First-principles data

Fe2Co3PtNi2 [Pmm2] by EAM (force field) → compression modulus 173 GPa
cubic HfAg2TeO6 [Fm-3m, no. 225] by mBJ (remark: doubtful) → effective mass of electrons 0.45 m₀
tetragonal NiCu4Pt2Rh [I4/mmm, no. 139] by r²SCAN → D(E) averaged from about 0.2 eV below to about 0.2 eV above EF 1.298 states/eV per atom
BeCaO2 [I-42d], +1% biaxial strain in the (001) plane by vdW-DF3-opt1 → cell volume per atom 10.1 Å³/atom